Calculated properties

When V₃In in Cmmm is calculated with HSE12s, the theoretical energy gap is 0.00 eV. In experiments on V3In (phase not stated), the band gap is 0 eV (a metal, no gap).

When Rb₂PdOSe in Imm2 (+5.4% [010]/[001] shear strain) is calculated with RS-DDH, the theoretical energy gap is 2.64 eV.

When Pd₃WSe₅ in R3 is calculated with PBEsol, the theoretical energy gap is 0.00 eV.

When Na₃In₃SeS₅ in P31m is calculated with HSE06, the theoretical energy gap is 2.74 eV.

When HfCoV₂Ge₂ in I4mm is calculated with r2SCAN+rVV10, the theoretical energy gap is 0.00 eV.

We ran PBEsol on Sr₅SeS₃Te in Cm and found that its theoretical energy gap is 1.97 eV.

We ran optPBE-vdW on Ti₂Ta₂Mo in P1̄ and found that its theoretical energy gap is 0.00 eV.

When indium orthovanadate-V is calculated with LDA (VWN), the theoretical energy gap is 1.61 eV.